Simulation summary

Calculations on an O atom (bonded to 2 In, 1 Ga and 1 Zn; to 3 In and 1 Ga without the defect; 3.68 Å from the defect) at an O vacancy holding two H (charge +2; as one H on metal and a hydroxyl; the missing O was bonded to 3 In and 1 Zn; nearest metals In at 2.1 Å, In at 2.1 Å, In at 2.6 Å, Zn at 2.7 Å and In at 3.6 Å) in a-In–Ga–Zn–O with cation ratio In:Ga:Zn = 5:1:3 with r2SCAN meta-GGA (remark: not checked against measurements; a learned potential made the glass; includes a lasting rearrangement of the glass; without the cell's charged background, about 0.2 eV higher per unit of positive charge; with the core hole its sign may differ) yield an O 1s BE shift (initial state only) vs. mean O BE of the defect-free film of -0.18 eV and an O 1s binding energy shift in the initial-state approximation, relative to the same atom without the defect of 0.04 eV.
With r2SCAN meta-GGA, we obtain for an O atom (bonded to 3 Ga; 2.99 Å from the defect) at an O vacancy holding one H (charge +1; as H on metal; the missing O was bonded to 1 In, 1 Ga and 1 Zn; nearest metals Ga at 1.8 Å, In at 2.1 Å, Zn at 2.5 Å, Ga at 2.8 Å and Zn at 3.4 Å) in amorphous In-Ga-Zn oxide (In:Ga:Zn = 1:2:1) (remark: not checked against measurements; a learned potential made the glass; without the cell's charged background, about 0.2 eV higher per unit of positive charge; with the core hole its sign may differ) an O 1s BE shift (initial state only) vs. mean O BE of the defect-free film of 0.26 eV and an O 1s binding energy shift in the initial-state approximation, relative to the same atom without the defect of 0.06 eV.
With r2SCAN meta-GGA, we obtain for an O atom (bonded to 3 Ga; 2.63 Å from the defect) at interstitial H (charge +1; as a hydroxyl; nearest metals Ga at 2.4 Å, Ga at 2.6 Å, In at 2.7 Å, Ga at 2.9 Å and Ga at 3.6 Å) in amorphous In-Ga-O with In:Ga = 1:5 (remark: not checked against measurements; a learned potential made the glass; without the cell's charged background, about 0.2 eV higher per unit of positive charge; with the core hole its sign may differ) an O 1s BE shift (initial state only) vs. mean O BE of the defect-free film of -0.08 eV and an O 1s binding energy shift in the initial-state approximation, relative to the same atom without the defect of 0.11 eV.
Calculations on an O atom (bonded to 1 In and 3 Zn; 3.80 Å from the defect) at interstitial H (charge -1; as H on metal; nearest metals Zn at 1.6 Å, Zn at 1.8 Å, In at 2.2 Å, Zn at 2.6 Å and Zn at 3.4 Å) in amorphous In-Zn-O with In:Zn = 1:3 with r2SCAN meta-GGA (remark: not checked against measurements; a learned potential made the glass; usually not the lowest form at this charge; includes a lasting rearrangement of the glass; without the cell's charged background, about 0.2 eV higher per unit of positive charge; with the core hole its sign may differ) yield an O 1s BE shift (initial state only) vs. mean O BE of the defect-free film of -0.39 eV and an O 1s binding energy shift in the initial-state approximation, relative to the same atom without the defect of -0.18 eV.
With r2SCAN meta-GGA, we obtain for an O atom (of a hydroxyl; neighbours In at 2.14 Å (which has 6 O), In at 2.17 Å (6 O), In at 2.20 Å (5 O); H at 1.044 Å; 1.04 Å from the defect) at interstitial H (charge +1; as a hydroxyl; nearest metals In at 2.5 Å, In at 2.6 Å, In at 2.7 Å, In at 2.7 Å and In at 2.7 Å) in amorphous In2O3 (remark: not checked against measurements; a learned potential made the glass; without the cell's charged background, about 0.2 eV higher per unit of positive charge; with the core hole its sign may differ) an O 1s BE shift (initial state only) vs. mean O BE of the defect-free film of 0.42 eV and an O 1s binding energy shift in the initial-state approximation, relative to the same atom without the defect of 0.39 eV.
With r2SCAN meta-GGA, we obtain for an O atom (bonded to 2 Ga and 1 Zn; 3.28 Å from the defect) at an O vacancy holding one H (charge +1; as H on metal; the missing O was bonded to 1 In, 1 Ga and 1 Zn; nearest metals Zn at 2.0 Å, Ga at 2.0 Å, In at 2.5 Å, Ga at 2.7 Å and Ga at 3.1 Å) in amorphous InGaZnO4 (remark: not checked against measurements; a learned potential made the glass; without the cell's charged background, about 0.2 eV higher per unit of positive charge; with the core hole its sign may differ) an O 1s BE shift (initial state only) vs. mean O BE of the defect-free film of 0.37 eV and an O 1s binding energy shift in the initial-state approximation, relative to the same atom without the defect of 0.09 eV.
With r2SCAN meta-GGA, we obtain for an O atom (bonded to 4 In; 3.03 Å from the defect) at an O vacancy holding two H (charge 0; as two H on metals; the missing O was bonded to 3 In; nearest metals In at 2.0 Å, In at 2.2 Å, In at 2.5 Å, Zn at 2.6 Å and In at 3.6 Å) in a-In–Ga–Zn–O with cation ratio In:Ga:Zn = 3:1:1 (remark: not checked against measurements; a learned potential made the glass; with the core hole its sign may differ) an O 1s BE shift (initial state only) vs. mean O BE of the defect-free film of -0.02 eV and an O 1s binding energy shift in the initial-state approximation, relative to the same atom without the defect of -0.02 eV.
With r2SCAN meta-GGA, we obtain for an O atom (bonded to 1 Ga and 2 Zn; 3.57 Å from the defect) at interstitial H (charge -1; as a hydroxyl; nearest metals Ga at 2.3 Å, Zn at 2.4 Å, Ga at 2.7 Å, Ga at 2.8 Å and Zn at 2.9 Å) in amorphous Ga-Zn-O with Ga:Zn = 1:2 (remark: not checked against measurements; a learned potential made the glass; metals trap two of the electrons, and in HSE06 such forms are almost never as stable as charge +1; without the cell's charged background, about 0.2 eV higher per unit of positive charge; with the core hole its sign may differ) an O 1s BE shift (initial state only) vs. mean O BE of the defect-free film of -0.22 eV and an O 1s binding energy shift in the initial-state approximation, relative to the same atom without the defect of 0.07 eV.
Calculations on an O atom (bonded to 1 In and 2 Ga; 3.80 Å from the defect) at interstitial H (charge -1; as H on metal; nearest metals Zn at 1.6 Å, Ga at 2.2 Å, Zn at 2.7 Å, Ga at 2.9 Å and In at 3.0 Å) in a-In–Ga–Zn–O with cation ratio In:Ga:Zn = 1:3:2 with r2SCAN meta-GGA (remark: not checked against measurements; a learned potential made the glass; usually not the lowest form at this charge; without the cell's charged background, about 0.2 eV higher per unit of positive charge; with the core hole its sign may differ) yield an O 1s BE shift (initial state only) vs. mean O BE of the defect-free film of 0.04 eV and an O 1s binding energy shift in the initial-state approximation, relative to the same atom without the defect of 0.19 eV.
Calculations on an O atom (neighbours Ga at 1.88 Å (which has 5 O), In at 2.15 Å (6 O), In at 2.18 Å (5 O); 3.52 Å from the defect) at interstitial H (charge -1; as H on metal; nearest metals Zn at 1.8 Å, In at 1.9 Å, Zn at 2.5 Å, In at 2.7 Å and Ga at 3.3 Å) in a-In–Ga–Zn–O with cation ratio In:Ga:Zn = 3:1:2 with r2SCAN meta-GGA (remark: not checked against measurements; a learned potential made the glass; usually not the lowest form at this charge; includes a lasting rearrangement of the glass; without the cell's charged background, about 0.2 eV higher per unit of positive charge; with the core hole its sign may differ) yield an O 1s BE shift (initial state only) vs. mean O BE of the defect-free film of -0.25 eV and an O 1s binding energy shift in the initial-state approximation, relative to the same atom without the defect of -0.30 eV.
With r2SCAN meta-GGA, we obtain for an O atom (bonded to 3 In and 1 Zn; 2.82 Å from the defect) at an O vacancy (charge +2; the missing O was bonded to 2 In and 2 Zn; nearest metals Zn at 2.1 Å, In at 2.3 Å, In at 2.5 Å, Zn at 3.0 Å and Zn at 3.1 Å) in amorphous In-Zn-O with In:Zn = 1:1 (remark: not checked against measurements; a learned potential made the glass; without the cell's charged background, about 0.2 eV higher per unit of positive charge; with the core hole its sign may differ) an O 1s BE shift (initial state only) vs. mean O BE of the defect-free film of 0.23 eV and an O 1s binding energy shift in the initial-state approximation, relative to the same atom without the defect of 0.27 eV.
Calculations on an O atom (bonded to 4 In; 3.04 Å from the defect) at an O vacancy holding one H (charge -1; as H on metal; the missing O was bonded to 3 In and 1 Ga; nearest metals Ga at 1.3 Å, In at 1.7 Å, In at 2.6 Å, In at 2.6 Å and In at 3.7 Å) in amorphous In-Ga-O with In:Ga = 3:1 with r2SCAN meta-GGA (remark: not checked against measurements; a learned potential made the glass; metals trap two of the electrons, and in HSE06 such forms are almost never as stable as charge +1; without the cell's charged background, about 0.2 eV higher per unit of positive charge; with the core hole its sign may differ) yield an O 1s BE shift (initial state only) vs. mean O BE of the defect-free film of -0.32 eV and an O 1s binding energy shift in the initial-state approximation, relative to the same atom without the defect of -0.01 eV.
Calculations on an O atom (bonded to 3 Ga; 2.82 Å from the defect) (the higher in shift of 2 such) at an O vacancy (charge 0; the missing O was bonded to 3 Ga; nearest metals Ga at 1.4 Å, Ga at 1.6 Å, Ga at 2.1 Å, Ga at 3.0 Å and Ga at 3.4 Å) in amorphous Ga2O3 with r2SCAN meta-GGA (remark: not checked against measurements; a learned potential made the glass; with the core hole its sign may differ) yield an O 1s BE shift (initial state only) vs. mean O BE of the defect-free film of 0.28 eV and an O 1s binding energy shift in the initial-state approximation, relative to the same atom without the defect of 0.42 eV.
With PBEsol on HSE06 geometries, we obtain for the model's only O atom bonded to three Ga in the amorphous InGaZn4O7 in a stack of amorphous InGaZn4O7 capped with amorphous HfO2 (remark: atoms' shifts narrowly missed their lab check; one small model of the interface) an O 1s binding energy shift without final-state screening, with zero at the mean line inside the amorphous InGaZn4O7 film of 0.30 eV.
Calculations on an O atom (bonded to 3 In and 1 Ga; to 2 In and 1 Ga without the defect; 3.19 Å from the defect) at an O vacancy (charge +2; the missing O was bonded to 1 In, 1 Ga and 1 Zn; nearest metals Zn at 2.4 Å, Ga at 2.7 Å, In at 2.8 Å, Zn at 3.2 Å and Zn at 3.3 Å) in amorphous In-Ga-Zn oxide (In:Ga:Zn = 5:1:6) with r2SCAN meta-GGA (remark: not checked against measurements; a learned potential made the glass; without the cell's charged background, about 0.2 eV higher per unit of positive charge; with the core hole its sign may differ) yield an O 1s BE shift (initial state only) vs. mean O BE of the defect-free film of 0.10 eV and an O 1s binding energy shift in the initial-state approximation, relative to the same atom without the defect of 0.21 eV.
With r2SCAN meta-GGA, we obtain for an O atom (bonded to 3 In; 1.92 Å from the defect) at interstitial H (charge -1; as a hydroxyl; nearest metals Ga at 2.4 Å, In at 2.8 Å, In at 3.0 Å, In at 3.1 Å and In at 3.1 Å) in a-In–Ga–Zn–O with cation ratio In:Ga:Zn = 10:1:1 (remark: not checked against measurements; a learned potential made the glass; metals trap two of the electrons, and in HSE06 such forms are almost never as stable as charge +1; includes a lasting rearrangement of the glass; without the cell's charged background, about 0.2 eV higher per unit of positive charge; with the core hole its sign may differ) an O 1s BE shift (initial state only) vs. mean O BE of the defect-free film of -0.18 eV and an O 1s binding energy shift in the initial-state approximation, relative to the same atom without the defect of 0.21 eV.
Calculations on an O atom (bonded to 2 In and 2 Zn; 3.45 Å from the defect) at interstitial H (charge +1; as a hydroxyl; nearest metals Ga at 2.4 Å, Zn at 2.6 Å, In at 2.6 Å, Ga at 3.1 Å and Ga at 3.5 Å) in a-In–Ga–Zn–O with cation ratio In:Ga:Zn = 1:1:4 with r2SCAN meta-GGA (remark: not checked against measurements; a learned potential made the glass; without the cell's charged background, about 0.2 eV higher per unit of positive charge; with the core hole its sign may differ) yield an O 1s BE shift (initial state only) vs. mean O BE of the defect-free film of 0.23 eV and an O 1s binding energy shift in the initial-state approximation, relative to the same atom without the defect of 0.12 eV.
With r2SCAN meta-GGA, we obtain for an O atom (bonded to 1 In and 3 Zn; 3.13 Å from the defect) at an O vacancy holding one H (charge -1; as H on metal; the missing O was bonded to 1 Ga and 3 Zn; nearest metals Ga at 1.8 Å, Zn at 1.9 Å, Zn at 2.2 Å, Zn at 2.6 Å and Zn at 3.3 Å) in a-In–Ga–Zn–O with cation ratio In:Ga:Zn = 1:3:6 (remark: not checked against measurements; a learned potential made the glass; metals trap two of the electrons, and in HSE06 such forms are almost never as stable as charge +1; without the cell's charged background, about 0.2 eV higher per unit of positive charge; with the core hole its sign may differ) an O 1s BE shift (initial state only) vs. mean O BE of the defect-free film of -0.11 eV and an O 1s binding energy shift in the initial-state approximation, relative to the same atom without the defect of 0.20 eV.
With r2SCAN meta-GGA, we obtain for an O atom (bonded to 2 Ga and 1 Zn; to 1 Ga and 2 Zn without the defect; 3.24 Å from the defect) at an O vacancy (charge +2; the missing O was bonded to 2 In and 2 Zn; nearest metals Zn at 2.0 Å, In at 2.4 Å, In at 2.4 Å, Zn at 3.0 Å and Ga at 3.4 Å) in a-In–Ga–Zn–O with cation ratio In:Ga:Zn = 1:1:2 (remark: not checked against measurements; a learned potential made the glass; includes a lasting rearrangement of the glass; without the cell's charged background, about 0.2 eV higher per unit of positive charge; with the core hole its sign may differ) an O 1s BE shift (initial state only) vs. mean O BE of the defect-free film of 0.12 eV and an O 1s binding energy shift in the initial-state approximation, relative to the same atom without the defect of 0.78 eV.
With r2SCAN meta-GGA, we obtain for an O atom (bonded to 2 Ga and 1 Zn; 2.66 Å from the defect) at interstitial H (charge -1; as H on metal; nearest metals Ga at 1.7 Å, Ga at 1.7 Å, Ga at 2.8 Å, Ga at 3.1 Å and Zn at 3.3 Å) in amorphous In-Ga-Zn oxide (In:Ga:Zn = 2:1:1) (remark: not checked against measurements; a learned potential made the glass; usually not the lowest form at this charge; without the cell's charged background, about 0.2 eV higher per unit of positive charge; with the core hole its sign may differ) an O 1s BE shift (initial state only) vs. mean O BE of the defect-free film of -0.19 eV and an O 1s binding energy shift in the initial-state approximation, relative to the same atom without the defect of 0.15 eV.
Calculations on an O atom (bonded to 2 In and 2 Zn; 3.14 Å from the defect) at interstitial H (charge -1; as a hydroxyl; nearest metals Zn at 2.4 Å, Zn at 2.5 Å, In at 2.6 Å, Zn at 2.7 Å and In at 2.9 Å) in amorphous In-Zn-O with In:Zn = 1:5 with r2SCAN meta-GGA (remark: not checked against measurements; a learned potential made the glass; it may ionize in a larger cell; metals trap two of the electrons, and in HSE06 such forms are almost never as stable as charge +1; without the cell's charged background, about 0.2 eV higher per unit of positive charge; with the core hole its sign may differ) yield an O 1s BE shift (initial state only) vs. mean O BE of the defect-free film of -0.44 eV and an O 1s binding energy shift in the initial-state approximation, relative to the same atom without the defect of -0.03 eV.
With r2SCAN meta-GGA, we obtain for an O atom (bonded to 2 In and 1 Ga; 1.88 Å from the defect) at interstitial H (charge -1; as a hydroxyl; nearest metals Ga at 2.5 Å, In at 2.6 Å, Ga at 2.8 Å, In at 3.2 Å and In at 3.3 Å) in amorphous In-Ga-O with In:Ga = 1:1 (remark: not checked against measurements; a learned potential made the glass; metals trap two of the electrons, and in HSE06 such forms are almost never as stable as charge +1; without the cell's charged background, about 0.2 eV higher per unit of positive charge; with the core hole its sign may differ) an O 1s BE shift (initial state only) vs. mean O BE of the defect-free film of -0.22 eV and an O 1s binding energy shift in the initial-state approximation, relative to the same atom without the defect of 0.25 eV.
With r2SCAN meta-GGA, we obtain for an O atom (bonded to 2 Ga and 1 Zn; 3.58 Å from the defect) at interstitial H (charge -1; as a hydroxyl; nearest metals Zn at 2.3 Å, Ga at 2.3 Å, Ga at 2.5 Å, Ga at 3.2 Å and Zn at 3.3 Å) in amorphous Ga-Zn oxide (Ga:Zn = 1:1) (remark: not checked against measurements; a learned potential made the glass; it may ionize in a larger cell; metals trap two of the electrons, and in HSE06 such forms are almost never as stable as charge +1; includes a lasting rearrangement of the glass; without the cell's charged background, about 0.2 eV higher per unit of positive charge; with the core hole its sign may differ) an O 1s BE shift (initial state only) vs. mean O BE of the defect-free film of -0.24 eV and an O 1s binding energy shift in the initial-state approximation, relative to the same atom without the defect of 0.11 eV.